Within DFT-PBEsol, CuZn [P2_13] (wavelength: 633, thickness: 10) is found to have a spectrally averaged (400–700 nm) volume-normalised absorption of a small nanosphere in water of 15.0 μm² per μm³, a spectrally averaged (700–1350 nm) volume-normalised absorption of a small nanosphere in water of 3.0 μm² per μm³ and an average interband ε2 from 800 to 2500 nm of 24.4. Th3Ru [Cmcm] (wavelength: 633, thickness: 10) was studied in DFT-PBEsol, where its spectrally averaged (400–700 nm) volume-normalised absorption of a small nanosphere in water equals 11.1 μm² per μm³, its spectrally averaged (700–1350 nm) volume-normalised absorption of a small nanosphere in water equals 2.5 μm² per μm³ and its average interband ε2 from 800 to 2500 nm equals 84.9. MgIr8 [I4/mmm] (wavelength: 633, thickness: 10) was studied in DFT-PBEsol, where its spectrally averaged (400–700 nm) volume-normalised absorption of a small nanosphere in water equals 9.0 μm² per μm³, its spectrally averaged (700–1350 nm) volume-normalised absorption of a small nanosphere in water equals 2.2 μm² per μm³ and its average interband ε2 from 800 to 2500 nm equals 107.9. Within DFT-r2SCAN, Au2SbP2 [C2/m] is found to have a spectrally averaged (400–700 nm) volume-normalised absorption of a small nanosphere in water of 11.6 μm² per μm³. Within DFT-r2SCAN, HgCd2 [I4/mmm] (wavelength: 886, thickness: 10) is found to have a spectrally averaged (400–700 nm) volume-normalised absorption of a small nanosphere in water of 7.3 μm² per μm³, a spectrally averaged (700–1350 nm) volume-normalised absorption of a small nanosphere in water of 2.6 μm² per μm³ and an average interband ε2 from 800 to 2500 nm of 34.8. LiRhAl2 [Fm-3m] (wavelength: 633, thickness: 10) was studied in DFT-PBEsol, where its spectrally averaged (400–700 nm) volume-normalised absorption of a small nanosphere in water equals 29.8 μm² per μm³, its spectrally averaged (700–1350 nm) volume-normalised absorption of a small nanosphere in water equals 2.9 μm² per μm³ and its average interband ε2 from 800 to 2500 nm equals 16.7. Sn5Sb4Te3 [P3m1] (wavelength: 633, thickness: 10) was studied in DFT-r2SCAN, where its spectrally averaged (400–700 nm) volume-normalised absorption of a small nanosphere in water equals 7.5 μm² per μm³, its spectrally averaged (700–1350 nm) volume-normalised absorption of a small nanosphere in water equals 1.8 μm² per μm³ and its average interband ε2 from 800 to 2500 nm equals 64.9.